First-principles data

RPBE on rescaled r2SCAN geometries gives the substitutional Si-Cl pair (both on Cu sites) in Cu (copper) (Fm3̄m, No. 225) (supercell, N_sites = 108) (remark: not checked against measurements; only an order of magnitude, with no vibrational entropy) a base-10 logarithm of the mass-action constant for pair formation at 100 °C (dilute solution, concentrations per host atom) of 1.8 and a base-10 logarithm of the mass-action constant for pair formation at 400 °C (dilute solution, concentrations per host atom) of 1.3.